Calculated properties

crystal  symmetry  case  method  remark  result
Ge  Fd-3m  under a constant hydrostatic pressure of 4 GPa, in tension along [111], other stresses relaxed, stress and strain counted from the hydrostatic state  r2SCAN meta-GGA  -  lowest normal-mode frequency of a small supercell at tensile strain ε = 17.5% (centre-of-mass translations omitted, negative for an unstable mode) 2.06 THz
WSi2  I4/mmm  C11b-type structure, uniaxially strained normal to (110), without Poisson contraction  r2SCAN meta-GGA  -  lowest normal-mode frequency of a small supercell at tensile strain ε = 6% (centre-of-mass translations omitted, negative for an unstable mode) 3.25 THz; lowest normal-mode frequency of a small supercell at tensile strain ε = 9% (centre-of-mass translations omitted, negative for an unstable mode) 2.70 THz
Ru  P63/mmc  relaxed [2-1-10] tensile loading at a fixed hydrostatic pressure of 8 GPa, with the pressurized crystal as the stress and strain reference  r2SCAN meta-GGA  -  lowest normal-mode frequency of a small supercell at tensile strain ε = 10% (centre-of-mass translations omitted, negative for an unstable mode) 1.79 THz
TiN  Fm-3m  in tension along [110], other stresses relaxed  r2SCAN meta-GGA  past the first instability in r2SCAN  lowest normal-mode frequency of a small supercell at tensile strain ε = 15% (centre-of-mass translations omitted, negative for an unstable mode) -1.69 THz; lowest normal-mode frequency of a small supercell at tensile strain ε = 25% (centre-of-mass translations omitted, negative for an unstable mode) -4.28 THz